{"formula": "tetragonal CdPb4SeTe4", "sg": "I4/mmm", "xc": "r²SCAN", "length of lattice vector a [angstrom]": 4.581, "lattice parameter c [angstrom]": 31.49, "density [g/cm3]": 7.691, "avg. NN distance rNN [angstrom]": 2.990}
{"formula": "C16H16N2S4", "sg": "P-1", "xc": "r²SCAN+D3(BJ)", "length of lattice vector a [angstrom]": 5.839, "unit cell dimension b [angstrom]": 8.067, "lattice parameter c [angstrom]": 9.128, "density [g/cm3]": 1.509, "avg. NN distance rNN [angstrom]": 1.200}
{"formula": "hexagonal NiMn5", "sg": "P-62m", "xc": "r²SCAN", "length of lattice vector a [angstrom]": 4.275, "lattice parameter c [angstrom]": 3.923, "density [g/cm3]": 8.916, "avg. NN distance rNN [angstrom]": 2.424}
{"formula": "TiNi3SiGe", "sg": "P-6m2", "case": "at 2 GPa", "xc": "r²SCAN", "length of lattice vector a [angstrom]": 4.133, "lattice parameter c [angstrom]": 4.988, "density [g/cm3]": 7.307, "avg. NN distance rNN [angstrom]": 2.403, "d_min(Ge–first shell) [angstrom]": 2.386, "distance from Ge to its farthest first-shell neighbor [angstrom]": 2.706}
{"formula": "orthorhombic Sn2MgSrSe4", "sg": "Cmmm", "case": "+1.5% biaxial strain in the (100) plane", "xc": "r²SCAN", "length of lattice vector a [angstrom]": 8.342, "unit cell dimension b [angstrom]": 12.08, "lattice parameter c [angstrom]": 4.274, "density [g/cm3]": 5.130, "avg. NN distance rNN [angstrom]": 2.928, "d_min(Sn–first shell) [angstrom]": 2.990}
{"formula": "orthorhombic Pd3PtNb2", "sg": "Pmm2", "case": "+1.5% biaxial strain in the (100) plane", "xc": "r²SCAN", "length of lattice vector a [angstrom]": 2.788, "unit cell dimension b [angstrom]": 3.998, "lattice parameter c [angstrom]": 8.572, "density [g/cm3]": 12.17, "avg. NN distance rNN [angstrom]": 2.788, "d_min(Pt–first shell) [angstrom]": 2.788}
{"formula": "orthorhombic NiCoSi2", "sg": "Pmn21", "xc": "r²SCAN", "length of lattice vector a [angstrom]": 3.075, "unit cell dimension b [angstrom]": 10.46, "lattice parameter c [angstrom]": 5.798, "density [g/cm3]": 6.189, "avg. NN distance rNN [angstrom]": 2.259, "d_min(Co–first shell) [angstrom]": 2.236}
{"formula": "Ba2NiPtRu2Ge4", "sg": "P-4m2", "case": "+1.5% biaxial strain in the (001) plane", "xc": "r²SCAN", "length of lattice vector a [angstrom]": 4.193, "lattice parameter c [angstrom]": 12.20, "density [g/cm3]": 7.909, "avg. NN distance rNN [angstrom]": 2.640, "d_min(Pt–first shell) [angstrom]": 2.461, "distance from Pt to its farthest first-shell neighbor [angstrom]": 2.461}
{"formula": "Sr2GeO2Te2", "sg": "C2/m", "xc": "HSE06", "length of lattice vector a [angstrom]": 11.92, "unit cell dimension b [angstrom]": 4.098, "lattice parameter c [angstrom]": 7.738, "density [g/cm3]": 5.478, "avg. NN distance rNN [angstrom]": 2.315, "conventional-cell β [degrees]": 120.9}
{"formula": "hexagonal Ga4SiC4", "sg": "P63mc", "case": "-0.75% biaxial strain in the (0001) plane", "xc": "HSE06", "length of lattice vector a [angstrom]": 3.275, "lattice parameter c [angstrom]": 22.73, "density [g/cm3]": 5.585, "avg. NN distance rNN [angstrom]": 1.959, "d_min(C–first shell) [angstrom]": 1.882, "distance from C to its farthest first-shell neighbor [angstrom]": 2.156}
{"formula": "tetragonal PdPtHf4", "sg": "P4/mmm", "case": "-1.5% biaxial strain in the (001) plane", "xc": "r²SCAN", "length of lattice vector a [angstrom]": 3.234, "lattice parameter c [angstrom]": 10.91, "density [g/cm3]": 14.77, "avg. NN distance rNN [angstrom]": 2.861, "d_min(Hf–first shell) [angstrom]": 2.851, "distance from Hf to its farthest first-shell neighbor [angstrom]": 3.755}
{"formula": "Cu2TlAlSe4", "sg": "Fmm2", "xc": "r²SCAN", "length of lattice vector a [angstrom]": 8.170, "unit cell dimension b [angstrom]": 8.174, "lattice parameter c [angstrom]": 11.29, "density [g/cm3]": 5.940, "avg. NN distance rNN [angstrom]": 2.449}
{"formula": "orthorhombic Pd2Co", "sg": "Immm", "case": "+2.25% biaxial strain in the (001) plane", "xc": "PBEsol", "length of lattice vector a [angstrom]": 2.740, "unit cell dimension b [angstrom]": 3.785, "lattice parameter c [angstrom]": 7.931, "density [g/cm3]": 10.97, "avg. NN distance rNN [angstrom]": 2.621, "d_min(Co–first shell) [angstrom]": 2.666}
{"formula": "GaAlP2", "sg": "P-4m2", "case": "at 2 GPa", "xc": "r²SCAN", "length of lattice vector a [angstrom]": 3.836, "lattice parameter c [angstrom]": 5.419, "density [g/cm3]": 3.303, "avg. NN distance rNN [angstrom]": 2.348, "mean distance d_avg of the 4 nearest atoms from the Ga site [angstrom]": 2.349}
{"formula": "CeY3Rh4P4", "sg": "C2", "case": "-1% biaxial strain in the (001) plane", "xc": "r²SCAN", "length of lattice vector a [angstrom]": 5.537, "unit cell dimension b [angstrom]": 14.16, "lattice parameter c [angstrom]": 5.658, "density [g/cm3]": 7.056, "avg. NN distance rNN [angstrom]": 2.538, "d_min(Rh–first shell) [angstrom]": 2.306}
{"formula": "6R-tantalum diselenide", "case": "at 1.5 GPa", "xc": "r²SCAN+D3(BJ)", "length of lattice vector a [angstrom]": 3.447, "lattice parameter c [angstrom]": 37.05, "density [g/cm3]": 8.857, "avg. NN distance rNN [angstrom]": 2.582, "d_min(Se–first shell) [angstrom]": 2.579, "distance from Se to its farthest first-shell neighbor [angstrom]": 2.587, "measured": "TaSe2 (2H, P63/mmc) at ambient pressure: density = 8.66 g/cm³; TaSe2 (6R, R3m) at ambient pressure: a = 3.46 Å"}